Simulation summary

PBEsol run on tetragonal Na3VO8 (space group I-42m) (remark: doubtful) finished: average electronic part of the relative permittivity = 3.203, n∞ (orientational average) = 1.790
PBEsol run on K2BaSrSb2 (space group P-4m2) (remark: doubtful) finished: average electronic part of the relative permittivity = 6.217, n∞ (orientational average) = 2.493